Calculated properties

Calculations on Ni8Al3C [P422] with HSE yield a theoretical bandgap of 0.00 eV.